| Crystal | Space group | Case | Method | Bulk modulus [GPa] |
|---|---|---|---|---|
| Hf2WMoSi4 | Pmm2 | - | PET-MAD-S 1.6 (machine-learned potential) | 163 |
| CoRhCr2 | Fm-3m | - | PET-OMat-S (machine-learned potential) | 227 |
| ReWNb | Cmme | 2 + 2 superlattice | MACE-MPA-0 (machine-learned potential) | 345 |
| LuLa3 | Imm2 | - | MACE-MPA-0 (machine-learned potential) | 32 |